- CdPbS2 [C2/m]: rev-vdW-DF2 (remark: doubtful: the cell and its end members may not have kept one structure) energy of mixing ΔE_mix (reference states: PbS and CdS, both in space group Fm-3m) 17.33 meV atom⁻¹
- CdPb3S4 [Pm-3m]: r2SCAN+rVV10 (remark: doubtful: the cell and its end members may not have kept one structure) energy of mixing ΔE_mix (reference states: PbS and CdS, both in space group Fm-3m) 56.94 meV atom⁻¹